{"compound": "6.25% Ce-substituted polar orthorhombic ZrO2 (Pca21) with layer-by-layer dopant filling of adjacent cation planes normal to b", "system": "stress-free, Zr30Ce2O64 cell, uniform polarization reversal through the tetragonal structure", "method": "PBEsol", "remark": "the same calculation in r2SCAN+rVV10 missed its lab check; real films switch at far lower fields", "intrinsic coercive field from the path's steepest slope (forward) [MV/cm]": 9.0, "intrinsic coercive field from the path's steepest slope (backward) [MV/cm]": 9.1}
{"compound": "reaction 1/2 [NiCl2]2(g) + 3/2 SiH4(g) → NiSi(s) + 1/2 SiCl4(g) + 3 H2(g)", "method": "rev-vdW-DF2", "remark": "this method missed its lab check, putting depositions too far uphill", "electronic reaction energy [eV]": -3.68, "reaction free energy with each gas at 1 bar (200 °C) [eV]": -4.23, "reaction free energy with each gas at 1 bar (300 °C) [eV]": -4.33, "reaction free energy with each gas at 1 bar (400 °C) [eV]": -4.43}